[Boltzmann equation in r2SCAN] tetragonal palladium platinum sulfide PdPt2S3 (P42/mmc), temperature: 300: r2SCAN direction-averaged lattice thermal conductivity κ_L at room temperature = 41.3 W m⁻¹ K⁻¹, lattice thermal conductivity along the least conductive direction at room temperature (BTE, r2SCAN) = 24.72 W m⁻¹ K⁻¹, κ_ph anisotropy ratio (max/min, 300 K, r2SCAN-BTE) = 2.01, r2SCAN BTE mode-averaged phonon linewidth normalized by frequency at room temperature = 0.30 %, relative coherence contribution to the lattice thermal conductivity at room temperature (BTE, r2SCAN) = 0.00 %
[Boltzmann equation in r2SCAN] BN (F-43m), temperature: 300: r2SCAN direction-averaged lattice thermal conductivity κ_L at room temperature = 849.7 W m⁻¹ K⁻¹, lattice thermal conductivity along the least conductive direction at room temperature (BTE, r2SCAN) = 849.73 W m⁻¹ K⁻¹, κ_ph anisotropy ratio (max/min, 300 K, r2SCAN-BTE) = 1.00, r2SCAN BTE mode-averaged phonon linewidth normalized by frequency at room temperature = 0.04 %, relative coherence contribution to the lattice thermal conductivity at room temperature (BTE, r2SCAN) = 0.14 % [measured: thermal conductivity 7.4 W/(cm K), or 740 W/(m K) (zinc blende, 300 K, highest experimentally achieved)]
[Boltzmann equation in r2SCAN] wurtzite germanium carbide, temperature: 300: r2SCAN direction-averaged lattice thermal conductivity κ_L at room temperature = 237.8 W m⁻¹ K⁻¹, lattice thermal conductivity along the least conductive direction at room temperature (BTE, r2SCAN) = 230.22 W m⁻¹ K⁻¹, κ_ph anisotropy ratio (max/min, 300 K, r2SCAN-BTE) = 1.05, r2SCAN BTE mode-averaged phonon linewidth normalized by frequency at room temperature = 0.06 %, relative coherence contribution to the lattice thermal conductivity at room temperature (BTE, r2SCAN) = 0.01 %
[Boltzmann equation in r2SCAN] chalcopyrite zinc germanium diphosphide, temperature: 300: r2SCAN direction-averaged lattice thermal conductivity κ_L at room temperature = 41.4 W m⁻¹ K⁻¹, lattice thermal conductivity along the least conductive direction at room temperature (BTE, r2SCAN) = 41.38 W m⁻¹ K⁻¹, κ_ph anisotropy ratio (max/min, 300 K, r2SCAN-BTE) = 1.00, r2SCAN BTE mode-averaged phonon linewidth normalized by frequency at room temperature = 0.72 %, relative coherence contribution to the lattice thermal conductivity at room temperature (BTE, r2SCAN) = 0.51 % [measured: thermal conductivity 0.35 W/(cm K) (chalcopyrite, single crystal)]
[Boltzmann equation in r2SCAN] ThVN3 (C2/c), temperature: 300: r2SCAN direction-averaged lattice thermal conductivity κ_L at room temperature = 3.7 W m⁻¹ K⁻¹, lattice thermal conductivity along the least conductive direction at room temperature (BTE, r2SCAN) = 2.85 W m⁻¹ K⁻¹, κ_ph anisotropy ratio (max/min, 300 K, r2SCAN-BTE) = 1.87, r2SCAN BTE mode-averaged phonon linewidth normalized by frequency at room temperature = 2.11 %, relative coherence contribution to the lattice thermal conductivity at room temperature (BTE, r2SCAN) = 9.57 %
[Boltzmann equation in r2SCAN] tetragonal vanadium iron nickel germanide V2FeNiGe2 (P-4m2), temperature: 300: r2SCAN direction-averaged lattice thermal conductivity κ_L at room temperature = 24.5 W m⁻¹ K⁻¹, lattice thermal conductivity along the least conductive direction at room temperature (BTE, r2SCAN) = 21.62 W m⁻¹ K⁻¹, κ_ph anisotropy ratio (max/min, 300 K, r2SCAN-BTE) = 1.20, r2SCAN BTE mode-averaged phonon linewidth normalized by frequency at room temperature = 0.39 %, relative coherence contribution to the lattice thermal conductivity at room temperature (BTE, r2SCAN) = 0.52 %
[Boltzmann equation in r2SCAN] Zn3BeS4 (P63mc), temperature: 300: r2SCAN direction-averaged lattice thermal conductivity κ_L at room temperature = 18.0 W m⁻¹ K⁻¹, lattice thermal conductivity along the least conductive direction at room temperature (BTE, r2SCAN) = 17.24 W m⁻¹ K⁻¹, κ_ph anisotropy ratio (max/min, 300 K, r2SCAN-BTE) = 1.12, r2SCAN BTE mode-averaged phonon linewidth normalized by frequency at room temperature = 0.76 %, relative coherence contribution to the lattice thermal conductivity at room temperature (BTE, r2SCAN) = 0.91 %
[Boltzmann equation in r2SCAN] rhombohedral Si4BC4P (R3m), temperature: 300: r2SCAN direction-averaged lattice thermal conductivity κ_L at room temperature = 361.1 W m⁻¹ K⁻¹, lattice thermal conductivity along the least conductive direction at room temperature (BTE, r2SCAN) = 302.25 W m⁻¹ K⁻¹, κ_ph anisotropy ratio (max/min, 300 K, r2SCAN-BTE) = 1.29, r2SCAN BTE mode-averaged phonon linewidth normalized by frequency at room temperature = 0.14 %, relative coherence contribution to the lattice thermal conductivity at room temperature (BTE, r2SCAN) = 0.19 %
[Boltzmann equation in r2SCAN] Ag2CuSbS4 (I-42m), temperature: 300 (remark: without scattering by electrons): r2SCAN direction-averaged lattice thermal conductivity κ_L at room temperature = 0.96 W m⁻¹ K⁻¹, lattice thermal conductivity along the least conductive direction at room temperature (BTE, r2SCAN) = 0.71 W m⁻¹ K⁻¹, κ_ph anisotropy ratio (max/min, 300 K, r2SCAN-BTE) = 1.52
[Boltzmann equation in r2SCAN] hexagonal barium gallium nitride Ba3GaN3 (P63/m), temperature: 300: r2SCAN direction-averaged lattice thermal conductivity κ_L at room temperature = 2.34 W m⁻¹ K⁻¹, lattice thermal conductivity along the least conductive direction at room temperature (BTE, r2SCAN) = 1.86 W m⁻¹ K⁻¹, κ_ph anisotropy ratio (max/min, 300 K, r2SCAN-BTE) = 1.77, r2SCAN BTE mode-averaged phonon linewidth normalized by frequency at room temperature = 3.22 %, relative coherence contribution to the lattice thermal conductivity at room temperature (BTE, r2SCAN) = 9.60 %
[Boltzmann equation in r2SCAN] zincblende beryllium monoxide, temperature: 300: r2SCAN direction-averaged lattice thermal conductivity κ_L at room temperature = 459.1 W m⁻¹ K⁻¹, lattice thermal conductivity along the least conductive direction at room temperature (BTE, r2SCAN) = 459.08 W m⁻¹ K⁻¹, κ_ph anisotropy ratio (max/min, 300 K, r2SCAN-BTE) = 1.00, r2SCAN BTE mode-averaged phonon linewidth normalized by frequency at room temperature = 0.16 %, relative coherence contribution to the lattice thermal conductivity at room temperature (BTE, r2SCAN) = 0.24 % [measured: BeO (P63mc): thermal conductivity 2.2 W/(cm K) (ceramic, 99.5% BeO)]
[Boltzmann equation in r2SCAN] Na4MgWO6 (C2), temperature: 300: r2SCAN direction-averaged lattice thermal conductivity κ_L at room temperature = 4.03 W m⁻¹ K⁻¹, lattice thermal conductivity along the least conductive direction at room temperature (BTE, r2SCAN) = 3.44 W m⁻¹ K⁻¹, κ_ph anisotropy ratio (max/min, 300 K, r2SCAN-BTE) = 1.39, mean relative phonon linewidth at room temperature (r2SCAN) = 3.0 %, relative coherence contribution to the lattice thermal conductivity at room temperature (BTE, r2SCAN) = 8.39 %
[Boltzmann equation in r2SCAN] BeSiB2P4 (I-4), temperature: 300: r2SCAN direction-averaged lattice thermal conductivity κ_L at room temperature = 167.3 W m⁻¹ K⁻¹, lattice thermal conductivity along the least conductive direction at room temperature (BTE, r2SCAN) = 159.30 W m⁻¹ K⁻¹, κ_ph anisotropy ratio (max/min, 300 K, r2SCAN-BTE) = 1.08, r2SCAN BTE mode-averaged phonon linewidth normalized by frequency at room temperature = 0.21 %, relative coherence contribution to the lattice thermal conductivity at room temperature (BTE, r2SCAN) = 0.06 %
[Boltzmann equation in r2SCAN] rhombohedral YZrCoNiSb2 (R3m), temperature: 300: r2SCAN direction-averaged lattice thermal conductivity κ_L at room temperature = 10.7 W m⁻¹ K⁻¹, lattice thermal conductivity along the least conductive direction at room temperature (BTE, r2SCAN) = 9.47 W m⁻¹ K⁻¹, κ_ph anisotropy ratio (max/min, 300 K, r2SCAN-BTE) = 1.20, r2SCAN BTE mode-averaged phonon linewidth normalized by frequency at room temperature = 0.56 %, relative coherence contribution to the lattice thermal conductivity at room temperature (BTE, r2SCAN) = 1.34 %
[Boltzmann equation in r2SCAN] monoclinic strontium tungsten oxide (SrWO4) (P21/c), temperature: 300: r2SCAN direction-averaged lattice thermal conductivity κ_L at room temperature = 0.86 W m⁻¹ K⁻¹, lattice thermal conductivity along the least conductive direction at room temperature (BTE, r2SCAN) = 0.80 W m⁻¹ K⁻¹, κ_ph anisotropy ratio (max/min, 300 K, r2SCAN-BTE) = 1.17, r2SCAN BTE mode-averaged phonon linewidth normalized by frequency at room temperature = 7.89 %, relative coherence contribution to the lattice thermal conductivity at room temperature (BTE, r2SCAN) = 47.91 % [measured: SrWO4 (I41/a): thermal conductivity 3 W/(m K) (single crystal, 298 K)]
[Boltzmann equation in r2SCAN] tetragonal mercury cadmium telluride HgCdTe2 (I-42d), temperature: 300: r2SCAN direction-averaged lattice thermal conductivity κ_L at room temperature = 0.86 W m⁻¹ K⁻¹, lattice thermal conductivity along the least conductive direction at room temperature (BTE, r2SCAN) = 0.83 W m⁻¹ K⁻¹, κ_ph anisotropy ratio (max/min, 300 K, r2SCAN-BTE) = 1.10, r2SCAN BTE mode-averaged phonon linewidth normalized by frequency at room temperature = 6.04 %, relative coherence contribution to the lattice thermal conductivity at room temperature (BTE, r2SCAN) = 10.73 %
[Boltzmann equation in r2SCAN] triclinic KGaSi7Te12 (P1), temperature: 300: r2SCAN direction-averaged lattice thermal conductivity κ_L at room temperature = 0.34 W m⁻¹ K⁻¹, lattice thermal conductivity along the least conductive direction at room temperature (BTE, r2SCAN) = 0.31 W m⁻¹ K⁻¹, κ_ph anisotropy ratio (max/min, 300 K, r2SCAN-BTE) = 1.27, r2SCAN BTE mode-averaged phonon linewidth normalized by frequency at room temperature = 3.52 %, relative coherence contribution to the lattice thermal conductivity at room temperature (BTE, r2SCAN) = 24.21 %
[Boltzmann equation in r2SCAN] monoclinic lanthanum magnesium tin oxide La2MgSnO6 (P21/c), temperature: 300: r2SCAN direction-averaged lattice thermal conductivity κ_L at room temperature = 4.8 W m⁻¹ K⁻¹, lattice thermal conductivity along the least conductive direction at room temperature (BTE, r2SCAN) = 4.28 W m⁻¹ K⁻¹, κ_ph anisotropy ratio (max/min, 300 K, r2SCAN-BTE) = 1.22, r2SCAN BTE mode-averaged phonon linewidth normalized by frequency at room temperature = 2.46 %, relative coherence contribution to the lattice thermal conductivity at room temperature (BTE, r2SCAN) = 8.00 %
[Boltzmann equation in r2SCAN] Be5PtTe6 (P-4m2), temperature: 300: r2SCAN direction-averaged lattice thermal conductivity κ_L at room temperature = 23.4 W m⁻¹ K⁻¹, lattice thermal conductivity along the least conductive direction at room temperature (BTE, r2SCAN) = 7.21 W m⁻¹ K⁻¹, κ_ph anisotropy ratio (max/min, 300 K, r2SCAN-BTE) = 4.37, r2SCAN BTE mode-averaged phonon linewidth normalized by frequency at room temperature = 0.27 %, relative coherence contribution to the lattice thermal conductivity at room temperature (BTE, r2SCAN) = 0.65 %
[Boltzmann equation in r2SCAN] tetragonal palladium platinum sulfide PdPt4S5 (P42/mmc), temperature: 300: r2SCAN direction-averaged lattice thermal conductivity κ_L at room temperature = 44.5 W m⁻¹ K⁻¹, lattice thermal conductivity along the least conductive direction at room temperature (BTE, r2SCAN) = 27.44 W m⁻¹ K⁻¹, κ_ph anisotropy ratio (max/min, 300 K, r2SCAN-BTE) = 1.93, r2SCAN BTE mode-averaged phonon linewidth normalized by frequency at room temperature = 0.20 %, relative coherence contribution to the lattice thermal conductivity at room temperature (BTE, r2SCAN) = 1.00 %
[Boltzmann equation in r2SCAN] triclinic Ca4LaBiTa2O12 (P1), temperature: 300: r2SCAN direction-averaged lattice thermal conductivity κ_L at room temperature = 1.76 W m⁻¹ K⁻¹, lattice thermal conductivity along the least conductive direction at room temperature (BTE, r2SCAN) = 1.68 W m⁻¹ K⁻¹, κ_ph anisotropy ratio (max/min, 300 K, r2SCAN-BTE) = 1.11, mean relative phonon linewidth at room temperature (r2SCAN) = 4.2 %, relative coherence contribution to the lattice thermal conductivity at room temperature (BTE, r2SCAN) = 31.49 %
[Boltzmann equation in r2SCAN] monoclinic cesium lithium hafnium oxide Cs2Li2HfO4 (C2/m), temperature: 300: r2SCAN direction-averaged lattice thermal conductivity κ_L at room temperature = 0.76 W m⁻¹ K⁻¹, lattice thermal conductivity along the least conductive direction at room temperature (BTE, r2SCAN) = 0.69 W m⁻¹ K⁻¹, κ_ph anisotropy ratio (max/min, 300 K, r2SCAN-BTE) = 1.25, r2SCAN BTE mode-averaged phonon linewidth normalized by frequency at room temperature = 6.30 %, relative coherence contribution to the lattice thermal conductivity at room temperature (BTE, r2SCAN) = 39.00 %
[Boltzmann equation in r2SCAN] C-type yttrium sesquioxide, temperature: 300: r2SCAN direction-averaged lattice thermal conductivity κ_L at room temperature = 13.3 W m⁻¹ K⁻¹, lattice thermal conductivity along the least conductive direction at room temperature (BTE, r2SCAN) = 13.30 W m⁻¹ K⁻¹, κ_ph anisotropy ratio (max/min, 300 K, r2SCAN-BTE) = 1.00, r2SCAN BTE mode-averaged phonon linewidth normalized by frequency at room temperature = 1.26 %, relative coherence contribution to the lattice thermal conductivity at room temperature (BTE, r2SCAN) = 6.66 % [measured: thermal conductivity 14 W/(m K) (293 K)]
[Boltzmann equation in r2SCAN] Ni3PdO8 (R-3m), temperature: 300: r2SCAN direction-averaged lattice thermal conductivity κ_L at room temperature = 84.1 W m⁻¹ K⁻¹, lattice thermal conductivity along the least conductive direction at room temperature (BTE, r2SCAN) = 78.96 W m⁻¹ K⁻¹, κ_ph anisotropy ratio (max/min, 300 K, r2SCAN-BTE) = 1.19, r2SCAN BTE mode-averaged phonon linewidth normalized by frequency at room temperature = 0.20 %, relative coherence contribution to the lattice thermal conductivity at room temperature (BTE, r2SCAN) = 0.00 %